First-principles data

Within HSE06 with spin–orbit coupling, electrons in AgBiZrS4 in Imma is found to have a Seebeck coefficient at 900 K (doping 1e+18 per cm³) of -617 μV/K, a Seebeck coefficient at 900 K (doping 1e+19 per cm³) of -421 μV/K, a Seebeck coefficient at 900 K (doping 1e+20 per cm³) of -232 μV/K and a Seebeck coefficient at 900 K (doping 1e+21 per cm³) of -72 μV/K.

Within HSE06, negative charge carriers (e⁻) in tetragonal NdOBr (neodymium oxybromide) in P4/nmm, tetragonal is found to have a Seebeck coefficient at 900 K (doping 1e+18 per cm³) of -787 μV/K, a Seebeck coefficient at 900 K (doping 1e+19 per cm³) of -589 μV/K, a Seebeck coefficient at 900 K (doping 1e+20 per cm³) of -395 μV/K and a Seebeck coefficient at 900 K (doping 1e+21 per cm³) of -215 μV/K.

Within HSE06 with spin–orbit coupling, negative charge carriers (e⁻) in rhombohedral Ca₃UO₆ (tricalcium uranate) in R3̄, rhombohedral (remark: The electrons are so heavy that they may hop rather than move in bands, which the calculation assumes) is found to have a Seebeck coefficient at 900 K (doping 1e+18 per cm³) of -811 μV/K, a Seebeck coefficient at 900 K (doping 1e+19 per cm³) of -613 μV/K, a Seebeck coefficient at 900 K (doping 1e+20 per cm³) of -414 μV/K and a Seebeck coefficient at 900 K (doping 1e+21 per cm³) of -210 μV/K.

Hole-type charge carriers in pyrochlore lutetium titanate in Fd3̄m, cubic was studied in r²SCAN with spin–orbit coupling, where its Seebeck coefficient at 900 K (doping 1e+18 per cm³) equals 812 μV/K, its Seebeck coefficient at 900 K (doping 1e+19 per cm³) equals 613 μV/K, its Seebeck coefficient at 900 K (doping 1e+20 per cm³) equals 415 μV/K and its Seebeck coefficient at 900 K (doping 1e+21 per cm³) equals 217 μV/K.